r²SCAN gives an O atom (bonded to 1 In and 2 Ga; 3.75 Å from the defect) at an O vacancy holding one H (charge -1; as H on metal; the missing O was bonded to 3 In and 1 Ga; nearest metals In at 1.6 Å, In at 1.8 Å, In at 2.2 Å, Zn at 3.5 Å and Ga at 3.6 Å) in a-InGaZnO₄ (remark: such values missed their lab check; a learned potential made the glass; metals trap two of the electrons, and in HSE06 such forms are almost never as stable as charge +1) a ¹⁷O QCC (C_Q) of 5.50 MHz and a quadrupolar asymmetry parameter ηQ of 0.08.